Task: estimate the PET-OMat-S (machine-learned potential) result for Nb2IrCo5 in Amm2, No. 38.
Answer: Voigt–Reuss–Hill shear modulus 112.8 GPa, E_VRH 290.1 GPa, νH 0.285, longitudinal acoustic velocity (polycrystalline average) 5.840 km s⁻¹, vt (polycrystal) 3.201 km s⁻¹ and Debye temperature ΘD from the average sound velocity 455.7 K